Simulation summary

Compound & Space group & Case & Theory & Mean in-plane stress σ$_∥$ (positive = tensile) [GPa] \\
\hline
Au$_2$Cu$_2$In$_3$Sn & Pmm2, no. 25 & -2% (010) biaxial strain & DFT-PBE & -0.537 \\
Pb2ZrTiO6 & Pmm2 & +4.5% biaxial strain in the (001) plane, other dimensions held & DFT-PBEsol & 10.34 \\
C15 Au$_2$Pb & - & biaxially strained by +1.6% in the (001) plane, cell otherwise fixed & DFT-r2SCAN & 3.036 \\
4H-Ge & P63/mmc & +2.4% biaxial strain in the (0001) plane & DFT-PBE & 3.054 \\